{"compound": "cubic zirconia", "method": "r2SCAN meta-GGA", "remark": "without LO-TO splitting", "maximum zone-center phonon frequency (no LO-TO splitting) [cm^-1]": 575, "experiment": "ZrO2 (monoclinic, P21/c): highest zone-centre phonon = 757 cm⁻¹ (highest Raman-active mode, Raman spectroscopy)"}